Ca1 Cd4 Mg8 S16 Zn3 in I-4m2, #119 by r2SCANh => calculated band gap 3.6 eV
Rh3InSnSe2 in R-3m by r2SCAN+rVV10 => net moment 0.0 μB per atom
Ge4 Na1 Ni6 in P-6m2, #187 by r2SCAN => net moment 0.0 μB per atom
Dy3 Se4 in I-43d, #220 by r2SCAN => volume 23 Å³ per atom